First-principles data

r2SCAN+rVV10 run on non-crystalline Si0.61B0.39O1.058N0.498 (remark: a learned potential made the glass) finished: ⟨Z*⟩ of B = 2.09 e, ⟨Z*⟩ of N = -1.96 e, ⟨Z*⟩ of O = -1.71 e, ⟨Z*⟩ of Si = 3.24 e
r2SCAN+rVV10 run on non-crystalline 51.5Nb2O5-21.2TiO2-16.7WO3-10.6SiO2 (mol%) (remark: a learned potential made the glass; the cells have voids) finished: ⟨Z*⟩ of Nb = 6.12 e, ⟨Z*⟩ of O = -2.38 e, ⟨Z*⟩ of Si = 4.18 e, ⟨Z*⟩ of Ti = 5.18 e, ⟨Z*⟩ of W = 5.81 e
r2SCAN+rVV10 run on non-crystalline 34.8HfO2-27ZrO2-25.8MgO-12.4Al2O3 (mol%) (remark: a learned potential made the glass) finished: ⟨Z*⟩ of Al = 2.86 e, ⟨Z*⟩ of Hf = 4.81 e, ⟨Z*⟩ of Mg = 2.15 e, ⟨Z*⟩ of O = -2.28 e, ⟨Z*⟩ of Zr = 4.89 e
r2SCAN+rVV10 run on non-crystalline 27.4Ga2O3-38.2GeO2-34.4ZnO (mol%) (remark: a learned potential made the glass) finished: ⟨Z*⟩ of Ga = 2.96 e, ⟨Z*⟩ of Ge = 3.43 e, ⟨Z*⟩ of O = -1.90 e, ⟨Z*⟩ of Zn = 2.18 e